Simulation summary

Formula; Symmetry; System; Theory; Remark; Result
α-quartz GeO2; -; Al_{Ge} defect, total magnetic moment 2 μB for q = +1 and 1 μB for q = 0, metastable configuration at q = +1; HISS; such values missed their lab check; "vertical emission energy for recombination of a conduction band electron with the defect in charge state +1 4.25 eV; Franck-Condon photoionization energy for hole release from charge +1 2.66 eV"
wurtzite AlN; P63mc; Si on Al's site next to a vacancy of N, net spin 0 μB at charge +2 and 1 μB at charge +1; DD-r2SCAN; "the pair isn't bound at some charges; such values missed their lab check"; "vertical emission energy for recombination of a conduction band electron with the defect in charge state +2 2.03 eV; vertical photoionization energy for electron emission from charge state +1 3.95 eV; vertical PL energy, valence band hole captured by the defect at q = +1 2.70 eV; Franck-Condon photoionization energy for hole release from charge +2 4.62 eV"
zinc-blende GaP; F-43m; Ag on Ga's site, net spin 2 μB at charge 0 and 1 μB at charge -1; r²SCAN; "the spin is unsure; such energies were too low in their lab check"; "vertical emission energy for recombination of a conduction band electron with the defect in charge state 0 1.41 eV; vertical photoionization energy for electron emission from charge state -1 1.60 eV; vertical PL energy, valence band hole captured by the defect at q = -1 0.25 eV; Franck-Condon photoionization energy for hole release from charge 0 0.44 eV"
cubic BN; -; B_{N} defect, total magnetic moment 0 μB for q = +2 and 1 μB for q = +1; HSE; "the spin is unsure; such energies were too low in their lab check"; "vertical emission energy for recombination of a conduction band electron with the defect in charge state +2 4.50 eV; Franck-Condon photoionization energy for hole release from charge +2 1.29 eV"
GaN; -; Vac_{N}-Mn_{Ga} pair, total magnetic moment 4 μB for q = +1 and 5 μB for q = 0, metastable configuration at q = +1; r²SCAN; such energies were too low in their lab check; "vertical emission energy for recombination of a conduction band electron with the defect in charge state +1 1.05 eV; vertical photoionization energy for electron emission from charge state 0 2.32 eV; Franck-Condon photoionization energy for hole release from charge +1 1.31 eV"
zincblende Si0.5Ge0.5; -; Vac_{Ge}-P_{Ge} pair, atomically ordered alloy, net magnetization 1 μB/cell (q = 0), 0 μB/cell (q = -1); HSE; "the same atoms are lower as another defect; it has rearranged away from the named sites; such energies were too low in their lab check"; "vertical emission energy for recombination of a conduction band electron with the defect in charge state 0 0.35 eV; vertical photoionization energy for electron emission from charge state -1 0.85 eV; vertical PL energy, valence band hole captured by the defect at q = -1 0.25 eV; Franck-Condon photoionization energy for hole release from charge 0 0.74 eV"
ferroelectric orthorhombic HfO2; -; Al_{Hf} defect, total magnetic moment 2 μB for q = +1 and 1 μB for q = 0; r²SCAN; "the same atoms are lower as another defect; one charge would lose its carrier to a band; such energies were too low in their lab check"; "vertical emission energy for recombination of a conduction band electron with the defect in charge state +1 4.12 eV; Franck-Condon photoionization energy for hole release from charge +1 0.82 eV"
GaSb; -; Cr_{Ga} defect, total magnetic moment 3 μB for q = 0 and 4 μB for q = -1; HISS; "may be a broken-symmetry spin state; such values missed their lab check"; "vertical emission energy for recombination of a conduction band electron with the defect in charge state 0 0.82 eV; Franck-Condon photoionization energy for hole release from charge 0 0.26 eV"
2H-WSe2; P6_3/mmc, No. 194; Cl_{Se} defect, total magnetic moment 0 μB for q = +1 and 1 μB for q = 0; HISS; such values missed their lab check; "vertical emission energy for recombination of a conduction band electron with the defect in charge state +1 0.19 eV; vertical photoionization energy for electron emission from charge state 0 0.85 eV; vertical PL energy, valence band hole captured by the defect at q = 0 0.69 eV; Franck-Condon photoionization energy for hole release from charge +1 1.35 eV"
ordered Hf0.5Zr0.5O2; Pc, No. 7; Vac_{O}-Mg_{Hf} pair, 2Hf+1Zr-coordinated O site (mean 2.11 Å), net spin polarization 0 μB in the 0 charge state and 1 μB in the -1 charge state; HISS; such values missed their lab check; "vertical emission energy for recombination of a conduction band electron with the defect in charge state 0 0.23 eV; vertical photoionization energy for electron emission from charge state -1 2.64 eV"
bixbyite In2O3; -; Vac_{In}-Ga_{In} pair, on In bonded to 6 O at 2.18 Å on average and In bonded to 6 O at 2.19 Å on average, magnetization 1 μB per cell at charge -2 and 0 μB per cell at charge -3, not the lowest-energy form at charge -2; r²SCAN; "one charge is never the lowest (negative U); the host also self-traps holes; such energies were too low in their lab check"; vertical PL energy, valence band hole captured by the defect at q = -3 0.75 eV
cubic Y2O3; Ia-3, No. 206; Zr_{Y} defect, at the Y site with 6 O neighbors (average distance 2.28 Å), spin moment 1 μB in the 0 charge state and 0 μB in the -1 charge state, with the -1 charge state in a metastable structure; r²SCAN; "the host also self-traps holes; such energies were too low in their lab check"; vertical PL energy, valence band hole captured by the defect at q = -1 3.70 eV
beta-Si3N4; P6_3/m, No. 176; P_{Si}-P_{Si} pair, total magnetic moment 1 μB for q = +1 and 0 μB for q = 0, metastable configuration at q = +1; HISS; "it has rearranged away from the named sites; one charge is never the lowest (negative U); such values missed their lab check"; "vertical emission energy for recombination of a conduction band electron with the defect in charge state +1 2.69 eV; vertical photoionization energy for electron emission from charge state 0 5.72 eV; vertical PL energy, valence band hole captured by the defect at q = 0 0.91 eV; Franck-Condon photoionization energy for hole release from charge +1 3.93 eV"
beta-Ga2O3; -; Bi_{Ga} defect, gallium site having 6 oxygen neighbours, mean distance 2.00 Å, excess of spin-up over spin-down worth 0 μB at charge +2 and 1 μB at charge +1; r²SCAN; "the host also self-traps holes; such energies were too low in their lab check"; "vertical PL energy, valence band hole captured by the defect at q = +1 0.08 eV; Franck-Condon photoionization energy for hole release from charge +2 2.21 eV"
InP; -; P_{In} defect, total magnetic moment 1 μB for q = +1 and 0 μB for q = 0, metastable configuration at q = 0; DD-r2SCAN; such values missed their lab check; "vertical emission energy for recombination of a conduction band electron with the defect in charge state +1 0.11 eV; vertical photoionization energy for electron emission from charge state 0 0.53 eV; vertical PL energy, valence band hole captured by the defect at q = 0 0.95 eV; Franck-Condon photoionization energy for hole release from charge +1 1.37 eV"
anatase (TiO2); -; Sc_{Ti} defect, total magnetic moment 1 μB for q = 0 and 0 μB for q = -1; HSE; "the same atoms are lower as another defect; such energies were too low in their lab check"; vertical emission energy for recombination of a conduction band electron with the defect in charge state 0 1.39 eV
sinoite (Si2N2O); -; N_{O} defect, total magnetic moment 2 μB for q = +1 and 1 μB for q = 0, metastable configuration at q = 0; HISS; such values missed their lab check; "vertical emission energy for recombination of a conduction band electron with the defect in charge state +1 5.47 eV; Franck-Condon photoionization energy for hole release from charge +1 1.96 eV"
MgO; -; Re_{Mg} defect, total magnetic moment 2 μB for q = +1 and 1 μB for q = 0; HSE; such energies were too low in their lab check; "vertical emission energy for recombination of a conduction band electron with the defect in charge state +1 0.71 eV; vertical photoionization energy for electron emission from charge state 0 3.13 eV; vertical PL energy, valence band hole captured by the defect at q = 0 3.41 eV; Franck-Condon photoionization energy for hole release from charge +1 5.83 eV"
A-La2O3; -; Ni_{La} defect, total magnetic moment 1 μB for q = -2 and 0 μB for q = -3; r²SCAN; "it has rearranged away from the named sites; the host also self-traps holes; such energies were too low in their lab check"; vertical PL energy, valence band hole captured by the defect at q = -3 2.20 eV
diamond cubic Si; Fd-3m; As on Si's site next to interstitial Cl, net spin 1 μB at charge +1 and 0 μB at charge 0, in a metastable form at charge +1; r²SCAN; "it has rearranged away from the named sites; one charge is never the lowest (negative U); one charge would lose its carrier to a band; such energies were too low in their lab check"; "vertical emission energy for recombination of a conduction band electron with the defect in charge state +1 0.52 eV; Franck-Condon photoionization energy for hole release from charge +1 0.25 eV"
GaAs; -; Vac_{As}-Sn_{Ga} pair, total magnetic moment 0 μB for q = +2 and 1 μB for q = +1; HISS; "one charge is never the lowest (negative U); such values missed their lab check"; "vertical emission energy for recombination of a conduction band electron with the defect in charge state +2 0.30 eV; vertical photoionization energy for electron emission from charge state +1 1.16 eV; vertical PL energy, valence band hole captured by the defect at q = +1 0.56 eV; Franck-Condon photoionization energy for hole release from charge +2 1.42 eV"
monoclinic ZrO2; P2_1/c, No. 14; Ga_{Zr} defect, total magnetic moment 2 μB for q = +1 and 1 μB for q = 0, metastable configuration at q = 0; HSE; "the same atoms are lower as another defect; such energies were too low in their lab check"; vertical emission energy for recombination of a conduction band electron with the defect in charge state +1 3.25 eV
alpha-Al2O3; R-3c, No. 167; Vac_{O}-Ga_{Al} pair, total magnetic moment 1 μB for q = -1 and 0 μB for q = -2; DD-r2SCAN; such values missed their lab check; "vertical emission energy for recombination of a conduction band electron with the defect in charge state -1 0.08 eV; vertical photoionization energy for electron emission from charge state -2 3.26 eV; vertical PL energy, valence band hole captured by the defect at q = -2 6.89 eV; Franck-Condon photoionization energy for hole release from charge -1 10.07 eV"
InGaZnO4; P2/m, No. 10; F_{i}-F_{O} pair, cation-ordered cell, O site with 2 Ga + 2 Zn neighbours and average bond length 1.99 Å, M = 1 μB at charge +1, M = 0 μB at charge 0; r²SCAN; "one charge would lose its carrier to a band; such energies were too low in their lab check"; "vertical emission energy for recombination of a conduction band electron with the defect in charge state +1 1.54 eV; Franck-Condon photoionization energy for hole release from charge +1 0.25 eV"
HfSiO4; I41/amd; N on O's site, net spin 0 μB at charge +1 and 1 μB at charge 0; HISS; "one charge is never the lowest (negative U); the same atoms are lower as another defect; the spin is unsure; a lower electronic state was found; such values missed their lab check"; "vertical emission energy for recombination of a conduction band electron with the defect in charge state +1 0.86 eV; Franck-Condon photoionization energy for hole release from charge +1 7.35 eV"
ZnSe; -; Sn_{Zn} defect, total magnetic moment 0 μB for q = +2 and 1 μB for q = +1; DD-r2SCAN; such values missed their lab check; "vertical emission energy for recombination of a conduction band electron with the defect in charge state +2 0.89 eV; vertical photoionization energy for electron emission from charge state +1 2.00 eV; vertical PL energy, valence band hole captured by the defect at q = +1 0.81 eV; Franck-Condon photoionization energy for hole release from charge +2 1.92 eV"
low quartz (SiO2); -; K_{i}-C_{O} pair, total magnetic moment 2 μB for q = +1 and 1 μB for q = 0, metastable configuration at q = 0; HSE; such energies were too low in their lab check; "vertical emission energy for recombination of a conduction band electron with the defect in charge state +1 2.49 eV; vertical photoionization energy for electron emission from charge state 0 4.97 eV; vertical PL energy, valence band hole captured by the defect at q = 0 2.86 eV; Franck-Condon photoionization energy for hole release from charge +1 5.33 eV"
rutile SnO2; -; Al_{Sn} defect, total magnetic moment 1 μB for q = 0 and 0 μB for q = -1; HISS; such values missed their lab check; "vertical emission energy for recombination of a conduction band electron with the defect in charge state 0 1.16 eV; vertical photoionization energy for electron emission from charge state -1 4.00 eV; Franck-Condon photoionization energy for hole release from charge 0 2.89 eV"
2H-MoS2; P6_3/mmc, No. 194; C_{S} defect, total magnetic moment 0 μB for q = 0 and 1 μB for q = -1; HISS; such values missed their lab check; "vertical emission energy for recombination of a conduction band electron with the defect in charge state 0 0.25 eV; vertical photoionization energy for electron emission from charge state -1 0.91 eV; vertical PL energy, valence band hole captured by the defect at q = -1 0.42 eV; Franck-Condon photoionization energy for hole release from charge 0 1.07 eV"
4H-SiC; -; Cl_{C}-C_{Si} pair, h site of C, k site of Si, net magnetization 1 μB in the +2 charge state and 0 μB in the +1 charge state, +2 charge state in a metastable structure; r²SCAN; such energies were too low in their lab check; "vertical emission energy for recombination of a conduction band electron with the defect in charge state +2 0.63 eV; vertical photoionization energy for electron emission from charge state +1 1.65 eV; vertical PL energy, valence band hole captured by the defect at q = +1 0.96 eV; Franck-Condon photoionization energy for hole release from charge +2 1.98 eV"
diamond-cubic Ge; Fd-3m; Al on Ge's site next to Al on Ge's site, net spin 1 μB at charge -1 and 0 μB at charge -2; HISS; "the pair isn't bound at some charges; such values missed their lab check"; "vertical emission energy for recombination of a conduction band electron with the defect in charge state -1 0.34 eV; vertical photoionization energy for electron emission from charge state -2 0.75 eV; vertical PL energy, valence band hole captured by the defect at q = -2 0.32 eV; Franck-Condon photoionization energy for hole release from charge -1 0.72 eV"
ZnO; -; C_{O} defect, total magnetic moment 1 μB for q = +3 and 0 μB for q = +2, metastable configuration at q = +3; DD-r2SCAN; "one charge is never the lowest (negative U); such values missed their lab check"; "vertical emission energy for recombination of a conduction band electron with the defect in charge state +3 0.80 eV; vertical photoionization energy for electron emission from charge state +2 2.93 eV; vertical PL energy, valence band hole captured by the defect at q = +2 0.42 eV; Franck-Condon photoionization energy for hole release from charge +3 2.55 eV"